Calculated properties

HfTi3Ni4Si4 [P-43m] / DFT-PBEsol / orientationally averaged effective hole mass (harmonic average): 1.046 m_e / VRH shear modulus G: 98.35 GPa / Young's modulus E in the Hill approximation: 247.2 GPa / maximum zone-centre vibrational frequency of the computational cell: 383.1 cm^-1 / mixing energy relative to TiNiSi and HfNiSi in the F-43m structure: 11.17 meV atom⁻¹ / Hill-averaged Poisson ratio: 0.257
rhombohedral NaLiWO4 [R3] / DFT (r2SCAN) (remark: doubtful) / orientationally averaged effective hole mass (harmonic average): 7.905 m_e
tetragonal CuZnCdInS4 [I-4] / DFT-PBEsol / orientationally averaged effective hole mass (harmonic average): 0.343 m_e / VRH shear modulus G: 25.63 GPa / Young's modulus E in the Hill approximation: 68.86 GPa / maximum zone-centre vibrational frequency of the computational cell: 321.5 cm^-1 / mixing energy relative to CuCd2InS4 and CuZn2InS4 in the I-42m structure: -0.192 meV atom⁻¹ / Hill-averaged Poisson ratio: 0.343
monoclinic InAl3P3As [Pm] / DFT-PBEsol / orientationally averaged effective hole mass (harmonic average): 0.357 m_e / VRH shear modulus G: 39.08 GPa / Young's modulus E in the Hill approximation: 100.4 GPa / Hill-averaged Poisson ratio: 0.285 / HV (empirical estimate): 5.901 GPa / longitudinal sound speed in the polycrystalline material: 6.179 km/s
triclinic SnAu2F8 [P-1], isolated sheet, 1 layer / HISS (remark: doubtful) / orientationally averaged effective hole mass (harmonic average): 5.572 m_e
rhombohedral Rb4SeTe [R-3m] / DFT (r2SCAN) (remark: doubtful) / orientationally averaged effective hole mass (harmonic average): 2.691 m_e
tetragonal Hf4Pt4AlInSb2 [I-4] / N12 / orientationally averaged effective hole mass (harmonic average): 0.516 m_e / mixing energy relative to Hf2Pt2InSb and Hf2Pt2AlSb in the I-42d structure: -0.133 meV atom⁻¹
orthorhombic Ag3BrI2 [Imm2] / r2SCAN+D4 / orientationally averaged effective hole mass (harmonic average): 0.550 m_e
orthorhombic Sc4Cu3AgO8 [Imm2] / DFT-PBEsol (remark: doubtful) / orientationally averaged effective hole mass (harmonic average): 6.269 m_e
monoclinic KYSiSe4 [P2_1] / DFT-PBEsol (remark: doubtful) / orientationally averaged effective hole mass (harmonic average): 0.541 m_e
tetragonal LiCd2GaTe4 [I-42m] / hybrid DFT (HSE06) / orientationally averaged effective hole mass (harmonic average): 0.311 m_e
Cs5CuSb2 [R-3m] / DFT (r2SCAN) / orientationally averaged effective hole mass (harmonic average): 0.936 m_e
rhombohedral InSe, isolated sheet, 2 layers / r2SCAN+D3(BJ) / orientationally averaged effective hole mass (harmonic average): 3.027 m_e
Ga4NAs2Sb [I-42m] / DFT (r2SCAN) / orientationally averaged effective hole mass (harmonic average): 0.153 m_e
monoclinic Mg2CdZn5O8 [Pm] / DFT (r2SCAN) / orientationally averaged effective hole mass (harmonic average): 0.728 m_e / mixing energy relative to Mg3Zn5O8 and Cd3Zn5O8 in the Pm structure: 2.088 meV atom⁻¹
orthorhombic Ca4BiAsO [Cmcm] / DFT (r2SCAN) / orientationally averaged effective hole mass (harmonic average): 0.274 m_e / mixing energy relative to Ca4Bi2O and Ca4As2O in the I4/mmm structure: 18.87 meV atom⁻¹
orthorhombic Ca2SnS3O [Pmc2_1] / GAM / orientationally averaged effective hole mass (harmonic average): 0.861 m_e
rhombohedral Ba2AuO2Br [R-3m] / SCAN+rVV10 (remark: doubtful) / orientationally averaged effective hole mass (harmonic average): 4.363 m_e
tetragonal Li4SSe [P4/mmm] / DFT-PBEsol / orientationally averaged effective hole mass (harmonic average): 0.666 m_e / VRH shear modulus G: 29.40 GPa / Young's modulus E in the Hill approximation: 70.42 GPa / elastic stiffness constant C11: 78.68 GPa / elastic stiffness constant C12: 17.24 GPa
cubic Ba3SiS5 [P-43m] / r2SCAN+D3(BJ) (remark: doubtful) / orientationally averaged effective hole mass (harmonic average): 1.018 m_e
monoclinic Sb6S4Se2Te3 [Cm], isolated sheet, 1 layer / DFT (LDA) / orientationally averaged effective hole mass (harmonic average): 0.491 m_e
LaBrI2 [Cmcm] / r2SCAN+D3(BJ) / orientationally averaged effective hole mass (harmonic average): 0.735 m_e
triclinic Au4SiGeO6 [P1] / DFT (r2SCAN) (remark: doubtful) / orientationally averaged effective hole mass (harmonic average): 1.687 m_e
tetragonal SiSe2 [P-4m2], isolated sheet, 2 layers / LDA+SOC / orientationally averaged effective hole mass (harmonic average): 0.506 m_e